At the hybrid DFT (HSE06) level, H incorporated on the O sublattice (site 2 of 3) in Ba2WO3F4 [Cc, No. 9] (site fraction 1/12) shows a computed largest energy gap near the Fermi level of 3.070 eV, a computed HOMO-LUMO energy gap ΔEHL of 2.349 eV, a total magnetization of the cell of 1 Bohr magnetons and a maximum local spin moment of 0.394 Bohr magnetons.